DFT results

CHCOH on Co(0001) was studied in RPBE//rev-vdW-DF2 (remark: the same calculation in rev-vdW-DF2 missed its lab check on binding energies), where its harmonic free energy of adsorption at 10 Pa (200 °C) equals -0.99 eV, its harmonic free energy of adsorption at 10 Pa (300 °C) equals -0.72 eV and its harmonic free energy of adsorption at 10 Pa (400 °C) equals -0.44 eV.